First-principles data

Ag2HgSiSe4 [#121] was studied in CAM-B3LYP, where its volume equals 26.3 Å³ per atom. NaGaP [#12] was studied in PBEsol, where its volume equals 21.1 Å³ per atom. Within r2SCAN, Mo2CAs [Pmm2] is found to have a volume of 13.3 Å³ per atom. CaSn2Te3 [#164] was studied in r2SCAN, where its volume equals 32.9 Å³ per atom. Within r2SCAN, PtIrNi [#156] is found to have a volume of 13.7 Å³ per atom. Within PBEsol, Au3In2 [R-3m] is found to have a volume of 21.5 Å³ per atom. Sc2PSe [#59] (+1.5% biaxial strain in the (001) plane) was studied in PBEsol, where its volume equals 19.3 Å³ per atom. Within PBEsol, SbP [#12] (at 1 GPa) is found to have a volume of 25.4 Å³ per atom. Within EAM (force field), Pd5Ag4 [#87] is found to have a volume of 15.8 Å³ per atom. Sn3Te4 [#12] was studied in r2SCAN (remark: doubtful), where its volume equals 32.9 Å³ per atom. C12H4P2Se2 [#2] (at 4 GPa) was studied in HSE06+D3, where its volume equals 12.0 Å³ per atom. Within PBEsol, Hf3AuN [#221] (-2% biaxial strain in the (110) plane) is found to have a volume of 16.1 Å³ per atom. Ti2AlN MAX phase was studied in HSE06, where its volume equals 12.9 Å³ per atom. Within WC, Ta7Ni [#229] is found to have a volume of 16.8 Å³ per atom. Within PET-MAD-S 1.6 (machine-learned potential), AgRbK2Cl4 [#10] is found to have a volume of 29.6 Å³ per atom. Within SevenNet-0 (machine-learned potential), LaNiSi [#109] is found to have a volume of 20.4 Å³ per atom.